Calculated properties

NH₂/t-WSi₂(112), Si-terminated surface, surface cell area 1.24 nm² by rev-vdW-DF2 → work function (0.8 per nm²) 4.28 eV, mean Bader charge per adsorbate (0.8 per nm²) -0.74 e